Calculated properties

| Crystal | Symmetry | Theory | Mean Nb–neighbor distance (3 nearest neighbors) [angstrom] | Mean Ta–neighbor distance (3 nearest neighbors) [angstrom] |
|---|---|---|---|---|
| monoclinic NbTa5C3 | Cm | r2SCAN | 2.195 | 2.182 |